Computed values

## InCrF₆ (112̄0) surface [R3̄, no. 148], F termination above F and F
r2SCAN+U results
energy of filled surface states above the top of the valence band: 0.75 eV
E_CBM − ESS (lowest unoccupied surface state): 0.11 eV
isotropic surface stress f (tensile positive): 0.1 N/m

## Ca₂GaNbO₆ (111) surface [C2/m, no. 12], 2 O termination above O
r2SCAN results
energy of filled surface states above the top of the valence band: 0.64 eV
isotropic surface stress f (tensile positive): 0.8 N/m

## SrLaAgTe3 [Cmcm], (001) surface, ending in half a plane of SrAgTe over Te
r2SCAN+rVV10 results
energy of filled surface states above the top of the valence band: 0.27 eV
isotropic surface stress f (tensile positive): -0.1 N/m

## NaNd2OsO6 [P21/c], (010) surface, ending in O over O and Nd
r2SCAN results
remark: 4f levels left out
energy of filled surface states above the top of the valence band: 0.24 eV
isotropic surface stress f (tensile positive): 0.0 N/m